Simulation summary

Tl8Al4Si2Te3Se11 (space group P1), (01-1) surface; r²SCAN+rVV10; VBM depth below vacuum (semi-local functional): 4.53 eV; χ (semilocal DFT): 2.94 eV
Zn4Re2Te3O20(0001) surface (space group #147); r²SCAN+rVV10; VBM depth below vacuum (semi-local functional): 9.35 eV; χ (semilocal DFT): 8.42 eV
CuAlSe2(010) surface (space group #26); r²SCAN+rVV10; VBM depth below vacuum (semi-local functional): 4.91 eV; χ (semilocal DFT): 3.57 eV
Zn9O8(OH)F(001) surface (space group #4); r²SCAN+rVV10; VBM depth below vacuum (semi-local functional): 7.66 eV; χ (semilocal DFT): 6.38 eV
BeCO3 (space group P4122), (102) surface; r²SCAN+rVV10; VBM depth below vacuum (semi-local functional): 9.07 eV; χ (semilocal DFT): 2.24 eV
Rb7InTe4(0001) surface (space group #166); r²SCAN+rVV10 (remark: about 0.4 eV more on a face of like energy); VBM depth below vacuum (semi-local functional): 2.50 eV; χ (semilocal DFT): 0.75 eV
Ba4CaO5(01-12) surface (space group #166); r²SCAN+rVV10 (remark: about 1.4 eV more on a face of like energy); VBM depth below vacuum (semi-local functional): 2.16 eV; χ (semilocal DFT): -0.80 eV
Cs3Li2MgPSeS(001) surface (space group #11); r²SCAN+rVV10; VBM depth below vacuum (semi-local functional): 1.59 eV; χ (semilocal DFT): -0.33 eV
W7S30(001) surface (space group #1); r²SCAN+rVV10; VBM depth below vacuum (semi-local functional): 5.62 eV
Li2SnTeO6(010) surface (space group #34); r²SCAN+rVV10; VBM depth below vacuum (semi-local functional): 8.21 eV; χ (semilocal DFT): 5.09 eV
Ba6WH6O6(0001) surface (space group #148), against: Si; r²SCAN+rVV10; VBM depth below vacuum (semi-local functional): 4.84 eV; χ (semilocal DFT): 2.47 eV
RbNaLiAlAs2 (space group Pbcm), (100) surface; r²SCAN+rVV10; VBM depth below vacuum (semi-local functional): 1.63 eV; χ (semilocal DFT): -0.50 eV
Li3TlF6(101) surface (space group #14); r²SCAN+rVV10 (remark: about 0.5 eV less on a face of like energy); VBM depth below vacuum (semi-local functional): 9.30 eV; χ (semilocal DFT): 5.25 eV
Y2CBr2(0001) surface (space group #164), against: TiO2; r²SCAN+rVV10; VBM depth below vacuum (semi-local functional): 5.87 eV; χ (semilocal DFT): 4.75 eV
orthorhombic LaLuO3(100) surface; r2SCAN meta-GGA; VBM depth below vacuum (semi-local functional): 5.57 eV; χ (semilocal DFT): 0.92 eV
Na2CaTeBr2 (space group Ibam), (010) surface, against: InP; r2SCAN meta-GGA (remark: from the mean of two faces 0.6 eV apart); VBM depth below vacuum (semi-local functional): 4.82 eV; χ (semilocal DFT): 1.64 eV